First-principles data

tetragonal S4SnTi (space group I-4) by DFT-PBEsol -> bulk modulus B_0 18 GPa